Calculated properties

Formula  Symmetry  Case  Theory  Remark  Smallest-magnitude principal value of the ¹⁷O hyperfine tensor [MHz]  ¹⁷O principal hyperfine coupling constant (middle by magnitude) [MHz]  ¹⁷O principal hyperfine coupling constant (largest in magnitude) [MHz]  Core correction A1c to the ¹⁷O Fermi-contact hyperfine coupling [MHz]
ZrSiO₄ (zirconium silicate)  No. 141  (V_O–V_O) defect complex, charge -3, spin 1/2, about C1 symmetry, nucleus: O with 1 Si at 1.62 Å and 2 Zr at 2.11 to 2.28 Å, 2.28 Å from the atom with the most spin  HSE06  -  -0.99  -1.41  -12.6  2.43
α-alumina  No. 167  (C_O–Cuᵢ) defect complex, charge +1, spin 1, about C1 symmetry, nucleus: O with 4 Al at 1.92 to 2.07 Å and 1 Cu at 2.10 Å, 2.8 Å from the atom with the most spin  HSE06  -  -14.7  -15.6  -29.7  3.78
HfO₂ (hafnium oxide)  No. 29  (La_Hf–Ta_Hf) defect complex, charge +1, spin 1/2, about C1 symmetry, nucleus: O with 1 O at 2.07 Å, 2 Hf at 2.08 to 2.09 Å and 1 La at 2.31 Å, with the most spin  HSE06  a lower, rearranged state exists; the electron may be partly the host's own  25.5  26.5  -231  73.6
periclase (magnesium oxide)  -  Cd_Mg defect, charge +1, spin 1/2, about D2h symmetry, nucleus: O with 6 Mg at 2.07 to 2.12 Å, 2.94 Å from the atom with the most spin, mean of 4 alike  HSE06  -  0.84  0.88  -3.55  1.15
alpha-quartz SiO2  P3221  Sn on Si's site next to interstitial Na, charge 0, spin 1/2, about C1 symmetry, nucleus: O with 1 Si at 1.59 Å, 1 Sn at 2.03 Å and 1 Na at 2.34 Å, 2.03 Å from the atom with the most spin  HSE06  -  -9.88  -10.0  -20.7  2.36
hexagonal La2O3  P-3m1  C on O's site, charge 0, spin 1, on the O site with 6 La at a mean 2.73 Å, about C2h symmetry, nucleus: O with 4 La at 2.34 to 2.44 Å, 5.07 Å from the atom with the most spin, mean of 4 alike  HSE06  -  -1.12  -1.23  -3.34  0.56
zinc-blende gallium phosphide  No. 216  (O_P–Te_P) defect complex, charge +1, spin 1/2, about C1 symmetry, nucleus: O with 3 Ga at 1.95 to 2.02 Å, part of the defect, 2.93 Å from the atom with the most spin  HSE06  this charge is never the stable one  -174  -174  -194  0.92
hafnon (hafnium silicate)  -  Sb_Hf defect, charge -2, spin 1/2, about D2d symmetry, nucleus: O with 1 Si at 1.61 Å, 1 Hf at 2.13 Å and 1 Sb at 2.25 Å, 2.25 Å from the atom with the most spin, mean of 4 alike  HSE06  this charge is never the stable one  -5.02  -5.13  -8.09  0.17
monoclinic ZrO2  P21/c  Ge on Zr's site next to a vacancy of O, charge +1, spin 1/2, on the O site with 3 Zr at a mean 2.09 Å, about C1 symmetry, nucleus: O with 1 Ge at 1.96 Å and 2 Zr at 2.09 to 2.11 Å, 1.96 Å from the atom with the most spin  HSE06  this charge is never the stable one  -40.6  -40.7  -93.3  14.2
rutile (titanium dioxide)  -  Mn_Ti defect, charge +1, spin 2, about C1 symmetry, nucleus: O with 3 Ti at 1.94 to 1.99 Å, 4.13 Å from the atom with the most spin, mean of 4 alike  HSE06  a lower, rearranged state exists  -0.01  -0.09  -3.35  0.80
HfZrO₄ (HZO)  No. 7  (Ta_Hf–Y_Zr) defect complex, polar orthorhombic phase, Hf and Zr in alternate (001) planes, charge +1, spin 1/2, about C1 symmetry, nucleus: O with 2 Hf at 2.05 to 2.28 Å and 1 Zr at 2.17 Å, 2.39 Å from the atom with the most spin  HSE06  a lower, rearranged state exists  6.39  7.16  -119  36.1
quartz-type germanium dioxide  -  (N_O–Y_Ge) defect complex, charge 0, spin 1, about C1 symmetry, nucleus: O with 1 Ge at 1.71 Å and 1 Y at 2.09 Å, 2.82 Å from the atom with the most spin  HSE06  -  -4.32  -4.51  -12.8  2.16
beta-gallium oxide  No. 12  (N_O–Zn_Ga) defect complex, charge +3, spin 1/2, on the Ga site with 4 O at a mean 1.84 Å and the O site with 3 Ga at a mean 1.91 Å, about Cs symmetry, nucleus: O with 3 Ga at 1.81 to 1.95 Å, 3.04 Å from the atom with the most spin  HSE06  -  -1.92  -2.41  -7.01  0.87